According to r2SCAN, La4S5O (space group Cm) has a calculated minimum vertical band gap of 2.739 eV.

According to HSE06@PBE, La3ReO8 (space group Cmcm) (+1% [100] uniaxial strain) has a calculated minimum vertical band gap of 3.458 eV.

At the PBEsol level, PbCaTi2O6 (space group P4/mmm) shows a calculated minimum vertical band gap of 2.089 eV.

According to PBE0@PBE, SnGe2SiO8 (space group C2/m) has a calculated minimum vertical band gap of 4.870 eV.

At the HSE06@PBE level, Y2In3BP6 (space group Cm) shows a calculated minimum vertical band gap of 0.922 eV.

According to HSEsol, SnWO5 (space group Pmc21) has a calculated minimum vertical band gap of 4.027 eV.

At the PBE0@PBE level, Ag2Na2Cl3Br (space group Pmm2) ((001)-plane biaxial strain: +0.8%) shows a calculated minimum vertical band gap of 4.465 eV.

According to HSE06@PBE, ZrSi2N4 (space group R3m) ((0001)-plane biaxial strain: +3.6%) has a calculated minimum vertical band gap of 3.618 eV.